Computed values

When the gas-phase ligand exchange BH2CH3 + SiH4 → BH3 + SiH3CH3 is calculated with PW6B95-D3(BJ)//ωB97X-D3(BJ) (remark: not checked against measurements), the ΔH‡ (298 K, singlet path, vs. separated reactants) is 60.2 kJ/mol. When the gas-phase elimination of N,N'-dimethylacetamidine from Rh(Me-amd)(CO)2 + CH3SH, forming Rh(CH3S)(CO)2 (HMe-amd: N,N'-dimethylacetamidine, Me-amd: N,N'-dimethylacetamidinate) is calculated with r2SCAN-D4//ωB97X-D3(BJ) (remark: the same calculation in ωB97M-V missed its lab check on activation energies; the saddle lies below the separated products), the ΔH‡ (298 K, singlet path, vs. separated reactants) is 9.1 kJ/mol. When the exchange reaction AlH(CH3)2(g) + SiH4(g) → AlH2(CH3)(g) + SiH3CH3(g) is calculated with ωB97M-V//ωB97X-D3(BJ) (remark: not checked against measurements), the ΔH‡ (298 K, singlet path, vs. separated reactants) is 90.8 kJ/mol. When the gas-phase addition WO2Cl2 + SiCl(CH3)3 → WO(Si(CH3)3(O))Cl3 is calculated with PBE0-D3(BJ)//ωB97X-D3(BJ) (remark: not checked against measurements), the ΔH‡ (298 K, singlet path, vs. separated reactants) is 58.1 kJ/mol. We ran PW6B95-D3(BJ)//ωB97X-D3(BJ) on the gas-phase formation of SnClI and HCl from SnCl2 and HI by protonolysis (remark: the same calculation in ωB97M-V missed its lab check on activation energies; the saddle lies below the separated products) and found that its ΔH‡ (298 K, singlet path, vs. separated reactants) is -16.0 kJ/mol. We ran CCSD(T)//ωB97X-D3(BJ) on the gas-phase abstraction pathway from WF6 + GeH3 to WF5 + GeH3F (remark: the same calculation in ωB97M-V missed its lab check on activation energies; strong spin-orbit coupling is left out; its basis overbinds saddles with such heavy atoms, so the barrier is probably too low) and found that its enthalpy barrier at 298 K with respect to the free reactants on the doublet potential energy surface is 22.2 kJ/mol. When the gas-phase protolysis Ga(CH3)3 + CH3SH → Ga(CH3S)(CH3)2 + CH4 is calculated with ωB97M-V//ωB97X-D3(BJ) (remark: this method missed its lab check on activation energies), the ΔH‡ (298 K, singlet path, vs. separated reactants) is 45.7 kJ/mol. When the exchange reaction BBr3(g) + GeH4(g) → BHBr2(g) + GeH3Br(g) is calculated with r2SCAN-D4//ωB97X-D3(BJ) (remark: not checked against measurements), the ΔH‡ (298 K, singlet path, vs. separated reactants) is 86.9 kJ/mol. When the gas-phase ligand exchange Mo(CH2CHCH2)Cp(CO)2 + Al(C2H5)3 → Mo(C2H5)Cp(CO)2 + Al(CH2CHCH2)(C2H5)2 is calculated with PBE0-D3(BJ)//ωB97X-D3(BJ) (remark: not checked against measurements), the ΔH‡ (298 K, singlet path, vs. separated reactants) is 104.7 kJ/mol. When the gas-phase formation of SiHCl2NHC(CH3)3 and HCl from SiHCl3 and (CH3)3CNH2 by protonolysis is calculated with r2SCAN-D4//ωB97X-D3(BJ) (remark: the same calculation in ωB97M-V missed its lab check on activation energies), the ΔH‡ (298 K, singlet path, vs. separated reactants) is 22.8 kJ/mol. When the gas-phase ligand exchange CrO2Cl2 + SiH(CH3)3 → CrH(O)2Cl + SiCl(CH3)3 is calculated with ωB97M-V//ωB97X-D3(BJ) (remark: not checked against measurements), the ΔH‡ (298 K, singlet path, vs. separated reactants) is 65.3 kJ/mol. When the gas-phase oxidative addition TaHCp2 + NH3 → TaH2(NH2)Cp2 is calculated with PBE0-D3(BJ)//ωB97X-D3(BJ) (remark: the same calculation in ωB97M-V missed its lab check on activation energies; strong spin-orbit coupling is left out), the enthalpy of activation at 298 K (triplet pathway, from separated reactants) is 116.4 kJ/mol. We ran PW6B95-D3(BJ)//ωB97X-D3(BJ) on the gas-phase protolysis In(CH3)3 + HN(CH3)2 → In(N(CH3)2)(CH3)2 + CH4 (remark: the same calculation in ωB97M-V missed its lab check on activation energies) and found that its ΔH‡ (298 K, singlet path, vs. separated reactants) is 62.1 kJ/mol. We ran ωB97M-V//ωB97X-D3(BJ) on the gas-phase ligand exchange MoHCp(CO)3 + Al(CH3)3 → Mo(CH3)Cp(CO)3 + AlH(CH3)2 (remark: not checked against measurements) and found that its ΔH‡ (298 K, singlet path, vs. separated reactants) is 167.7 kJ/mol. We ran ωB97M-V//ωB97X-D3(BJ) on the gas-phase abstraction WH2Cp2 + Br → WHCp2 + HBr (remark: this method missed its lab check on activation energies; the saddle lies below the separated products; strong spin-orbit coupling is left out) and found that its enthalpy barrier at 298 K with respect to the free reactants on the doublet potential energy surface is -80.5 kJ/mol. When the gas-phase formation of SiI3CH3 and CH4 from SiI2(CH3)2 and HI by protonolysis is calculated with r2SCAN-D4//ωB97X-D3(BJ) (remark: the same calculation in ωB97M-V missed its lab check on activation energies), the ΔH‡ (298 K, singlet path, vs. separated reactants) is 173.1 kJ/mol. We ran PBE0-D3(BJ)//ωB97X-D3(BJ) on the gas-phase abstraction Ru(CH2CHCHCH2)(PhEt) + NH2 → Ru(cyclo[C(CH2CH2)CHCHCHCHCH])(CH2CHCHCH2) + NH3 (PhEt: ethylbenzene) (remark: the same calculation in ωB97M-V missed its lab check on activation energies) and found that its enthalpy barrier at 298 K with respect to the free reactants on the doublet potential energy surface is 14.8 kJ/mol. When the gas-phase protolysis RhF6 + H2O2 → Rh(OOH)F5 + HF is calculated with PW6B95-D3(BJ)//ωB97X-D3(BJ) (remark: the same calculation in ωB97M-V missed its lab check on activation energies; part of the path wasn't followed, so the barrier may be higher), the activation enthalpy ΔH‡ at 298 K (quartet pathway, relative to isolated reactants) is -107.0 kJ/mol. When the gas-phase abstraction Rh(MeCp)(chd) + O → Rh(cyclo[CH2CHCHCHCHCH])(MeCp) + OH (chd: 1,3-cyclohexadiene) is calculated with r2SCAN-D4//ωB97X-D3(BJ) (remark: the same calculation in ωB97M-V missed its lab check on activation energies; the saddle lies below the separated products), the enthalpy of activation at 298 K (triplet pathway, from separated reactants) is -215.7 kJ/mol. When the gas-phase abstraction CrO2Cl2 + SiH3 → CrO2Cl + SiH3Cl is calculated with r2SCAN-D4//ωB97X-D3(BJ) (remark: the same calculation in ωB97M-V missed its lab check on activation energies), the enthalpy barrier at 298 K with respect to the free reactants on the doublet potential energy surface is -26.2 kJ/mol. We ran PBE0-D3(BJ)//ωB97X-D3(BJ) on the gas-phase conversion of ReF6 to Re(SiCl3)F5 via silylation by Si2Cl6 with release of SiCl3F (remark: not checked against measurements; strong spin-orbit coupling is left out) and found that its enthalpy barrier at 298 K with respect to the free reactants on the doublet potential energy surface is 231.8 kJ/mol. When the gas-phase protonolysis SiH2(N(CH3)2)(OH) + H2O → SiH(N(CH3)2)(OH)2 + H2 is calculated with PW6B95-D3(BJ)//ωB97X-D3(BJ) (remark: the same calculation in ωB97M-V missed its lab check on activation energies), the ΔH‡ (298 K, singlet path, vs. separated reactants) is 112.9 kJ/mol. When the exchange reaction HfHI3(g) + SiH4(g) → HfH2I2(g) + SiH3I(g) is calculated with PW6B95-D3(BJ)//ωB97X-D3(BJ) (remark: not checked against measurements; the saddle lies below the separated products), the ΔH‡ (298 K, singlet path, vs. separated reactants) is 72.0 kJ/mol. We ran PBE0-D3(BJ)//ωB97X-D3(BJ) on the gas-phase oxidative addition RhCp + H2S → RhHCp(SH) (remark: the same calculation in ωB97M-V missed its lab check on activation energies; spin-contaminated) and found that its ΔH‡ (298 K, singlet path, vs. separated reactants) is -70.2 kJ/mol. When the gas-phase protolysis GaFI2 + HI → GaI3 + HF is calculated with ωB97M-V//ωB97X-D3(BJ) (remark: this method missed its lab check on activation energies), the ΔH‡ (298 K, singlet path, vs. separated reactants) is -9.7 kJ/mol. When the gas-phase reaction Ni(dmap)2 + CH3 → Ni(CH3N(CH3)CHCH(CH3)O)(dmap) + CH4 (dmap: 1-dimethylamino-2-propoxide) is calculated with r2SCAN-D4//ωB97X-D3(BJ) (remark: the same calculation in ωB97M-V missed its lab check on activation energies), the enthalpy barrier at 298 K with respect to the free reactants on the doublet potential energy surface is 25.6 kJ/mol. We ran PW6B95-D3(BJ)//ωB97X-D3(BJ) on the gas-phase protolysis TaH3Cp2 + CH3OH → TaH3(CH3O)Cp + CpH (remark: the same calculation in ωB97M-V missed its lab check on activation energies) and found that its ΔH‡ (298 K, singlet path, vs. separated reactants) is 142.4 kJ/mol. When the gas-phase abstraction pathway from VOCl3 + CH3 to VOCl2 + CH3Cl is calculated with PBE0-D3(BJ)//ωB97X-D3(BJ) (remark: the same calculation in ωB97M-V missed its lab check on activation energies), the enthalpy barrier at 298 K with respect to the free reactants on the doublet potential energy surface is 2.5 kJ/mol. We ran PBE0-D3(BJ)//ωB97X-D3(BJ) on the gas-phase abstraction Ti(N(CH3)2)2Cl2 + SiCl3 → Ti(N(CH3)2)2Cl + SiCl4 (remark: the same calculation in ωB97M-V missed its lab check on activation energies) and found that its enthalpy barrier at 298 K with respect to the free reactants on the doublet potential energy surface is -8.0 kJ/mol. We ran PW6B95-D3(BJ)//ωB97X-D3(BJ) on the protolytic ligand substitution of RhF6(g) with HN(CH3)2(g) that produces Rh(N(CH3)2)F5(g) and releases HF(g) (remark: the same calculation in ωB97M-V missed its lab check on activation energies) and found that its activation enthalpy ΔH‡ at 298 K (quartet pathway, relative to isolated reactants) is -120.8 kJ/mol. We ran CCSD(T)//ωB97X-D3(BJ) (ωB97X-V for some structures) on the gas-phase addition WOF4 + HF → W(OH)F5 (remark: not checked against measurements; its basis overbinds saddles with such heavy atoms, so the barrier is probably too low) and found that its ΔH‡ (298 K, singlet path, vs. separated reactants) is 74.2 kJ/mol. We ran PW6B95-D3(BJ)//ωB97X-D3(BJ) on the protolytic ligand substitution of ZrCl4(g) with (CH3)2NNH2(g) that produces Zr(CH3N(CH3)NH)Cl3(g) and releases HCl(g) (remark: the same calculation in ωB97M-V missed its lab check on activation energies) and found that its ΔH‡ (298 K, singlet path, vs. separated reactants) is 8.9 kJ/mol.